Simulation summary

Within DFT (r2SCAN), BiHgOS (C2) is found to have a distance between the nearest bismuth and oxygen atoms of 2.24 angstrom and a distance between the nearest mercury and sulfur atoms of 2.40 angstrom. V3Mn3Si2 (R32, rhombohedral) was studied in DFT (r2SCAN), where its distance between the nearest vanadium and manganese atoms equals 2.29 angstrom and its distance between the nearest manganese and silicon atoms equals 2.55 angstrom. Sc2SnO2 (I4/mmm, tetragonal) was studied in DFT (r2SCAN), where its distance between the nearest scandium and oxygen atoms equals 2.06 angstrom and its distance between the nearest scandium and tin atoms equals 3.43 angstrom. Within DFT (r2SCAN), MgPdAuIn (F-43m) is found to have a distance between the nearest magnesium and gold atoms of 2.83 angstrom, a distance between the nearest magnesium and palladium atoms of 2.83 angstrom and a distance between the nearest palladium and indium atoms of 2.83 angstrom. C10H16Br4Se (C2/c) was studied in r2SCAN+rVV10, where its distance between the nearest carbon and hydrogen atoms equals 1.09 angstrom, its distance between the nearest carbon and bromine atoms equals 1.96 angstrom, its distance between the nearest carbon and selenium atoms equals 2.00 angstrom and its distance between the nearest selenium and bromine atoms equals 2.56 angstrom. Zr4GeTe4 (C2/m, monoclinic) was studied in r2SCAN+rVV10, where its distance between the nearest zirconium and germanium atoms equals 2.59 angstrom and its distance between the nearest zirconium and tellurium atoms equals 2.91 angstrom. Within DFT (r2SCAN), CaZn2Ge2 (I4/mmm) is found to have a first-neighbor distance r(Ge–Ge) of 2.48 angstrom, a distance between the nearest zinc and germanium atoms of 2.55 angstrom and a distance between the nearest calcium and germanium atoms of 3.26 angstrom. Within DFT (r2SCAN), MgRhAu (Cmcm, orthorhombic) is found to have a distance between the nearest magnesium and rhodium atoms of 2.67 angstrom and a distance between the nearest magnesium and gold atoms of 2.81 angstrom.